Task: estimate the HSE06 result for YInOSe$_2$ (P4/nmm).
Answer: theoretical band gap E$_g$ 1.66 eV